DFT results

Compound & Symmetry & System & Functional & net spin moment [μB per atom] \\
\hline
VSn2S3Se3 & Cm & - & LDA & 0.05 \\
CrOBr & - & two-dimensional structure & rev-vdW-DF2 & 1.00 \\